formula & symmetry & case & functional & calculated band gap [eV] \\
\hline
SrAl2P2 & P63/mmc & - & r2SCAN0 & 1.5 \\
BiS$_{4}$Tl$_{2}$Y & P2/m & - & evGW0@r2SCAN & 1.4 \\
As$_{2}$BeNa$_{4}$ & R$\bar{3}$m & - & DD-PBE0+SOC & 1.5 \\
HfRuTe & F-43m & - & evGW0@r2SCAN & 0.5 \\
Ag$_{2}$LiNaSe$_{2}$ & P$\bar{3}$m1 & - & M05-2X & 3.6 \\
cupric sulfide (CuS) & P6$_{3}$mc & ε$_{biax}$ = +2.4% in the (0001) plane, all other strains zero & hybrid DFT (HSE06) & 0.0 \\
Hf$_{3}$S$_{4}$Se$_{2}$ & Cm & - & DFT (r2SCAN) & 1.1 \\
Au$_{2}$F$_{8}$LiNa & C2/m & - & DFT (r2SCAN) & 2.7 \\